Simulation summary

With PBEsol+D3(BJ), we obtain for Bi2SrO4 (space group No. 166) (uniaxial [11-20] strain of +3%) a calculated Eg (direct) of 2.393 eV. Calculations on SnCaSSe (space group No. 25) with PBEsol yield a ΔEf of -1.28 eV per atom. With MACE-MPA-0 (machine-learned potential), we obtain for In4AlN5 (space group R3m) a K0 of 125 GPa. With r2SCAN, we obtain for rock-salt MgSe (space group Fm-3m) (+3.6% uniaxial strain along [001]) a static dielectric constant ε0 of 24.0. With mBJ, we obtain for C2INO (space group P-1) (at 2 GPa) a calculated Eg (direct) of 2.554 eV. Calculations on BaPbNb2O6 (space group Fm-3m) (at 7.5 GPa) with SOGGA yield an atomic volume of 12.8 Å^3/atom. With rVV10, we obtain for Bi2SnSe2Te2 (space group No. 160) (-0.8% isotropic strain within the (0001) plane) a strain energy per atom of 0.858 meV atom⁻¹ and a mean in-plane stress (negative in compression) of -0.532 GPa. With r2SCAN, we obtain for SnCa2Te3 (space group No. 71) (uniaxial [010] strain of -2%) a static dielectric constant ε0 of 58.5. Calculations on Cs2TaSBr5 (space group I4mm) with PET-OMat-S+D3(BJ) (machine-learned potential) yield a lowest zone-center optical phonon frequency (negative if imaginary) of 33.39 cm-1. With PBEsol+SOC, we obtain for Zn4CsP2As (space group No. 123) a Poisson's ratio (Voigt–Reuss–Hill average) of 0.250, a polycrystalline longitudinal sound velocity of 3.769 km/s, a transverse sound velocity vt of the polycrystalline aggregate of 2.177 km/s and a Debye temperature derived from elastic moduli of 259.5 K. With HSE06, we obtain for GaAlLi2Se4 (space group No. 82) a calculated Eg (direct) of 3.582 eV, a hole effective mass (harmonic mean over directions) of 0.530 m_0, a modulus of rigidity (Hill average) of 19.80 GPa, a VRH Young's modulus of 50.96 GPa, an elastic stiffness c11 of 57.84 GPa and an elastic stiffness c12 of 24.84 GPa. With HSE06, we obtain for AuK5I4 (space group No. 139) a calculated Eg (direct) of 3.631 eV.